- In4CaBaSe8 [Fddd]: HSE E_form -1.15 eV/atom